Calculated properties

[M08-HX] SrCu2SiS3Se [P1, no. 1], biaxially strained by +1.6% in the (001) plane: calculated band gap = 4.96 eV
[PET-MAD-S 1.6 (machine-learned potential)] W2AlC [P63/mmc, no. 194], biaxially strained by -2.25% in the (10-10) plane: energy relative to the unstrained cell = 17.67 meV/atom, mean in-plane stress, positive in tension = -9.584 GPa
[r2SCAN meta-GGA] CaLaPdAg [Amm2]: resistivity at 300 K = 30.7 μΩ cm
[MACE-MPA-0 (machine-learned potential)] Cu3AsS2Se2 [C2]: lowest optical phonon at the zone centre (negative if imaginary) = 67.93 cm⁻¹